acetylacetonate complex Rh(acac)(CO)₂* splitting into Rh(acac)(CO)* and CO* on Rh(111) precovered to 11.4 Al per nm², 1.57 nm² cell, acac: acetylacetonate
functional: harmonic transition-state theory on r2SCAN+rVV10//rev-vdW-DF2
remark: the same calculation in rev-vdW-DF2 missed its lab check on clean surfaces' barriers; the surface itself rearranges; a bond is so stretched that an adsorbate may be little more than its pieces; it may split as it lands; the layer has a lower arrangement that the search missed; the search may have missed a lower arrangement of the layer; the slab's lower magnetic state isn't used; may be too fast, as any rise to the separated fragments isn't counted
log10 k_fwd (s⁻¹) at 200 °C: 6.0
log10 k_fwd (s⁻¹) at 300 °C: 7.2
log10 k_fwd (s⁻¹) at 400 °C: 8.0

reaction TaH(NH2)Cp2* + H* → Ta(NH2)Cp2* + H2* on N-terminated ε-TaN(10-11)
functional: harmonic transition-state theory on r2SCAN+rVV10//rev-vdW-DF2
remark: the same calculation in rev-vdW-DF2 missed its lab check on barriers; an adsorbate's ring lies on the surface, and has nearly left its metal; the path's real top is probably higher; only an estimate, as no saddle converged; a reactant or product has no intact minimum
200 °C forward rate constant per site at unit coverages, log10(k/s⁻¹): -4.4
300 °C forward rate constant per site at unit coverages, log10(k/s⁻¹): -1.2
400 °C forward rate constant per site at unit coverages, log10(k/s⁻¹): 1.1

the reaction AlClF* → AlF* + Cl* on Al/Ru-terminated RuAl(110)
functional: harmonic transition-state theory on RPBE//rev-vdW-DF2
log10 k_fwd (s⁻¹) at 200 °C: 10.2
log10 k_fwd (s⁻¹) at 300 °C: 10.5
log10 k_fwd (s⁻¹) at 400 °C: 10.8
lg(k_rev/s⁻¹) at 300 °C, site-normalised, unit coverages: 10.8

Cu(hfac)(cod)* → Cu(cyclo[CCH₂CH₂CHCHCH₂CH₂CH])(hfac)* + H* on the Al-terminated θ-CuAl₂(001) surface with 3.8 C₂H₅ nm⁻² preadsorbed, 1.83 nm² cell, cod: 1,5-cyclooctadiene, hfac: hexafluoroacetylacetonate
functional: harmonic transition-state theory on r2SCAN+rVV10//rev-vdW-DF2
remark: the same calculation in rev-vdW-DF2 missed its lab check on clean surfaces' barriers; the layer rearranges into a higher form than its reference, and a lower one may exist; an adsorbed state may be short-lived; it may split as it lands; the barrier may be too high, as the path starts above the reactants' lowest state; the surface itself rearranges; may be too fast, as any rise to the separated fragments isn't counted
log10 k_fwd (s⁻¹) at 200 °C: -4.8
log10 k_fwd (s⁻¹) at 300 °C: -1.8
log10 k_fwd (s⁻¹) at 400 °C: 0.3

surface reaction H₂(ads) → 2 H(ads) on H-precovered tetragonal WSi₂(112) (Si termination, 9.6 H/nm²), simulation cell of 1.24 nm² in the surface plane
functional: harmonic transition-state theory on rev-vdW-DF2
remark: this method missed its lab check on clean surfaces' barriers
log10 k_fwd (s⁻¹) at 200 °C: -4.7
log10 k_fwd (s⁻¹) at 300 °C: -2.3
log10 k_fwd (s⁻¹) at 400 °C: -0.6
log10 of the reactive uptake coefficient at 300 °C, excluding site blocking by the layer: -13.3

the reaction Si2H6* + Cl* → SiH3SiH2* + HCl* on Si-terminated PtSi(011) (axes b < a < c) precovered with 6.3 Cl per nm², 1.58 nm² cell
functional: harmonic transition-state theory on RPBE//rev-vdW-DF2
remark: the layer rearranges into a higher form than its reference, and a lower one may exist; the barrier may be too high, as the path starts above the reactants' lowest state; the surface itself rearranges
200 °C forward rate constant per site at unit coverages, log10(k/s⁻¹): -10.6
300 °C forward rate constant per site at unit coverages, log10(k/s⁻¹): -6.7
400 °C forward rate constant per site at unit coverages, log10(k/s⁻¹): -3.9

the reaction Co(iPr-amd)2* → Co(CH3CH(CH3)NC(CH2)NCH(CH3)CH3)(iPr-amd)* + H* on Si-terminated CoSi2(111) precovered with 4.0 I per nm², 1.49 nm² cell, iPr-amd: N,N'-diisopropylacetamidinate
functional: harmonic transition-state theory on rev-vdW-DF2
remark: this method missed its lab check on clean surfaces' barriers; may be too fast, as any rise to the separated fragments isn't counted
log10 k_fwd (s⁻¹) at 200 °C: -4.5
log10 k_fwd (s⁻¹) at 300 °C: -1.6
log10 k_fwd (s⁻¹) at 400 °C: 0.3

dissociation CH₃OH* → CH₃O* + H* on the Mo(110) surface precovered with 1.1 toluene molecules per nm², simulation cell of 1.75 nm² in the surface plane
functional: harmonic transition-state theory on optB88-vdW//rev-vdW-DF2
remark: the same calculation in rev-vdW-DF2 missed its lab check on clean surfaces' barriers
log10 k_fwd (s⁻¹) at 200 °C: 11.3
log10 k_fwd (s⁻¹) at 300 °C: 11.5
log10 k_fwd (s⁻¹) at 400 °C: 11.7
lg(k_rev/s⁻¹) at 300 °C, site-normalised, unit coverages: -2.6

SiHCl₃* scission to SiCl₃* + H* over Ni-terminated δ-phase Ni₂Si (100) (lattice axes b < a < c) carrying 2.9 preadsorbed PF₃ per nm², simulation cell of 1.05 nm² in the surface plane
functional: harmonic transition-state theory on rev-vdW-DF2
remark: this method missed its lab check on clean surfaces' barriers; the layer rearranges into a higher form than its reference, and a lower one may exist; an adsorbed state may be short-lived; it may split as it lands
log10 k_fwd (s⁻¹) at 200 °C: 12.9
log10 k_fwd (s⁻¹) at 300 °C: 13.0
log10 k_fwd (s⁻¹) at 400 °C: 13.0

reaction IrCp(CO)* → Ir(CO)* + (Cp)* on Ir(211)
functional: harmonic transition-state theory on r2SCAN+rVV10//rev-vdW-DF2
remark: the same calculation in rev-vdW-DF2 missed its lab check on barriers; an adsorbate's ring lies on the surface, and has nearly left its metal; the barrier may be far too high, as the top wasn't joined to the reactant; no saddle, as the path falls straight to the products
log10 k_fwd (s⁻¹) at 200 °C: 9.3
log10 k_fwd (s⁻¹) at 300 °C: 10.0
log10 k_fwd (s⁻¹) at 400 °C: 10.4

the reaction SiHCl3* → SiHCl2* + Cl* on Si-terminated C54-TiSi2(111) precovered with 8.8 CH3 per nm², 1.36 nm² cell
functional: harmonic transition-state theory on optB88-vdW//rev-vdW-DF2
remark: the same calculation in rev-vdW-DF2 missed its lab check on clean surfaces' barriers; the surface itself rearranges; the layer rearranges into a higher form than its reference, and a lower one may exist; may include a further rebuilding of the surface; a lower path may have been missed; may be too fast, as any rise to the separated fragments isn't counted
log10 k_fwd (s⁻¹) at 200 °C: -11.6
log10 k_fwd (s⁻¹) at 300 °C: -7.4
log10 k_fwd (s⁻¹) at 400 °C: -4.5
log10 of the reactive uptake coefficient at 300 °C, excluding site blocking by the layer: -19.4

reaction Mo(Cp)* → Mo* + (Cp)* on Si-terminated Mo5Si3(110)
functional: harmonic transition-state theory on rev-vdW-DF2
remark: this method missed its lab check on barriers; the saddle has no imaginary mode on a rigid slab; a much lower path may exist
log10 k_fwd (s⁻¹) at 200 °C: -20.3
log10 k_fwd (s⁻¹) at 300 °C: -14.7
log10 k_fwd (s⁻¹) at 400 °C: -10.7
lg(k_rev/s⁻¹) at 300 °C, site-normalised, unit coverages: 8.2

the reaction SiICH3* → SiCH3* + I* on Si-terminated ZrSi2(021) (axes c < a < b)
functional: harmonic transition-state theory on r2SCAN+rVV10//rev-vdW-DF2
remark: the same calculation in rev-vdW-DF2 missed its lab check on barriers
log10 k_fwd (s⁻¹) at 200 °C: 11.0
log10 k_fwd (s⁻¹) at 300 °C: 11.3
log10 k_fwd (s⁻¹) at 400 °C: 11.5
lg(k_rev/s⁻¹) at 300 °C, site-normalised, unit coverages: 2.4

the reaction Al(N(CH3)2)3* + CoCl2* → Al(N(CH3)2)3Cl* + CoCl* on Al/Co-terminated CoAl(110)
functional: harmonic transition-state theory on optB88-vdW//rev-vdW-DF2
remark: the same calculation in rev-vdW-DF2 missed its lab check on barriers; the program warned about an electronic state; the barrier may be far too high, as the path may not begin at the reactant's lowest pose
200 °C forward rate constant per site at unit coverages, log10(k/s⁻¹): 3.0
300 °C forward rate constant per site at unit coverages, log10(k/s⁻¹): 4.7
400 °C forward rate constant per site at unit coverages, log10(k/s⁻¹): 5.8
lg(k_rev/s⁻¹) at 300 °C, site-normalised, unit coverages: 6.5

reaction Co(acac)3* → Co(CH3C(O)CHC(CH2)O)(acac)2* + H* on Co/Si-terminated CoSi(100) precovered with 20.5 Co per nm², 1.56 nm² cell, acac: acetylacetonate
functional: harmonic transition-state theory on RPBE//rev-vdW-DF2
remark: may include the slab's own magnetism; may be too fast, as any rise to the separated fragments isn't counted; the reactant is unbound in this method, so this means little
log10 k_fwd (s⁻¹) at 200 °C: 12.4
log10 k_fwd (s⁻¹) at 300 °C: 12.5
log10 k_fwd (s⁻¹) at 400 °C: 12.6

decomposition of adsorbed Ru(CH₂CHCHCH₂)(CO)₃ to adsorbed Ru(CH₂CHCHCH₂)(CO)₂ and adsorbed CO on Ru(0001) with 10.1 preadsorbed O atoms per nm², simulation cell of 1.59 nm² in the surface plane
functional: harmonic transition-state theory on optB88-vdW//rev-vdW-DF2
remark: the same calculation in rev-vdW-DF2 missed its lab check on clean surfaces' barriers; a ligand is bound by another atom than usual; the barrier may be too high, as the path starts above the reactants' lowest state; the saddle has no imaginary mode on a rigid slab; may be too fast, as any rise to the separated fragments isn't counted
log10 k_fwd (s⁻¹) at 200 °C: 9.9
log10 k_fwd (s⁻¹) at 300 °C: 10.5
log10 k_fwd (s⁻¹) at 400 °C: 10.9

the reaction Ni(iPr-amd)2* → Ni(iPr-amd)* + iPr-amd* on Al/Ni-terminated NiAl(110) precovered with 1.8 CH3CH(CH2)CH3 per nm², 1.64 nm² cell, iPr-amd: N,N'-diisopropylacetamidinate
functional: harmonic transition-state theory on r2SCAN+rVV10//rev-vdW-DF2
remark: the same calculation in rev-vdW-DF2 missed its lab check on clean surfaces' barriers; the barrier may be far too high, as the path may not begin at the reactant's lowest pose; the surface itself rearranges; the layer rearranges into a higher form than its reference, and a lower one may exist; may be too fast, as any rise to the separated fragments isn't counted
log10 k_fwd (s⁻¹) at 200 °C: -3.5
log10 k_fwd (s⁻¹) at 300 °C: -0.7
log10 k_fwd (s⁻¹) at 400 °C: 1.3

reaction Ti(N(CH3)2)2(NH)Cl* → Ti(N(CH3)2)2(HCl)N* on N/Ti-terminated TiN(100)
functional: harmonic transition-state theory on r2SCAN+rVV10//rev-vdW-DF2
remark: the same calculation in rev-vdW-DF2 missed its lab check on barriers; probably too high; no saddle, and the path may rise further
log10 k_fwd (s⁻¹) at 200 °C: -14.2
log10 k_fwd (s⁻¹) at 300 °C: -9.0
log10 k_fwd (s⁻¹) at 400 °C: -5.2

elementary step AlH(CH₃)₂* → Al(CH₃)₂* + H* on Al₃Sc(111) (Al/Sc termination, Br precoverage 8.6 nm⁻²), simulation cell of 1.16 nm² in the surface plane
functional: harmonic transition-state theory on RPBE//rev-vdW-DF2
remark: the saddle has no imaginary mode on a rigid slab; the reactant is unbound in this method, so this means little
log10 k_fwd (s⁻¹) at 200 °C: 13.0
log10 k_fwd (s⁻¹) at 300 °C: 13.1
log10 k_fwd (s⁻¹) at 400 °C: 13.1

H elimination from adsorbed SiH₂I₂ to adsorbed SiHI₂ on Si-terminated IrSi(011) (lattice axes b < a < c) carrying 19.1 Ir/nm², simulation cell of 1.57 nm² in the surface plane
functional: harmonic transition-state theory on RPBE//rev-vdW-DF2
remark: it may split as it lands; the saddle has no imaginary mode on a rigid slab; the surface itself rearranges
log10 k_fwd (s⁻¹) at 200 °C: 10.3
log10 k_fwd (s⁻¹) at 300 °C: 10.6
log10 k_fwd (s⁻¹) at 400 °C: 10.9

Ni(PF₃)₄* → Ni(PF₃)₃* + PF₃* on the (111) face of NiSi, Ni/Si-terminated, with 2.6 H nm⁻² preadsorbed, simulation cell of 1.54 nm² in the surface plane
functional: harmonic transition-state theory on rev-vdW-DF2
remark: this method missed its lab check on clean surfaces' barriers; may be too fast, as any rise to the separated fragments isn't counted
log10 k_fwd (s⁻¹) at 200 °C: 1.2
log10 k_fwd (s⁻¹) at 300 °C: 3.4
log10 k_fwd (s⁻¹) at 400 °C: 5.0
log10 of the reactive uptake coefficient at 300 °C, excluding site blocking by the layer: -9.5

the reaction CH2N* → HCN* + H* on Al/Cu-terminated η2-CuAl(001) (axes b < c < a)
functional: harmonic transition-state theory on optB88-vdW//rev-vdW-DF2
remark: the same calculation in rev-vdW-DF2 missed its lab check on barriers
log10 k_fwd (s⁻¹) at 200 °C: 1.7
log10 k_fwd (s⁻¹) at 300 °C: 3.6
log10 k_fwd (s⁻¹) at 400 °C: 5.0
lg(k_rev/s⁻¹) at 300 °C, site-normalised, unit coverages: 6.8

the reaction SiH3CH3* → CH3* + SiH3* on Si-terminated NiSi2(111) precovered with 15.6 Ni per nm², 1.15 nm² cell
functional: harmonic transition-state theory on RPBE//rev-vdW-DF2
log10 k_fwd (s⁻¹) at 200 °C: 3.1
log10 k_fwd (s⁻¹) at 300 °C: 4.8
log10 k_fwd (s⁻¹) at 400 °C: 5.9
lg(k_rev/s⁻¹) at 300 °C, site-normalised, unit coverages: 8.1
log10 of the reactive sticking coefficient at 300 °C: -3.8

HfH(NH)(a) → Hf(NH)(a) + H(a) on HfN(100)-Hf/N
functional: harmonic transition-state theory on rev-vdW-DF2
remark: this method missed its lab check on barriers
log10 k_fwd (s⁻¹) at 200 °C: 2.8
log10 k_fwd (s⁻¹) at 300 °C: 4.7
log10 k_fwd (s⁻¹) at 400 °C: 6.0
lg(k_rev/s⁻¹) at 300 °C, site-normalised, unit coverages: 10.7